Simulation summary

Compound	Space group	System	Method	Remark	Result
ZnNa2SiSe4	I-42m	lattice fixed to that of Na2CdSiSe4	DD-r2SCANH	-	theoretical minimum direct energy gap 2.798 eV; median optical transition energy E_med 7.204 eV
Pb4Cd4Se2Te3S3	Pm	-	HSE06	doubtful: the cells may differ in a second way, such as a distortion that only some of them made, so their differences needn't come from the stated change	theoretical minimum direct energy gap 1.306 eV